Computed values

crystal, symmetry, system, method, result
lithium iron sulfide LiFeS2, C2/m, -, MS2, maximum local spin moment 0.897 Bohr magnetons
NbSiC2, P3m1, P3m1 order with 12% unlike pairs, optB88-vdW, N(E) within ~0.4 eV of E_F 0.243 states/eV per atom
sodium manganese indium sulfide NaMn2InS4, I-42m, -, SevenNet-l3i5 (machine-learned potential), enthalpy of formation -0.7 eV per atom
AlB5N6, P3m1, -, GW (G0W0 from PBE), calculated band gap 4.7 eV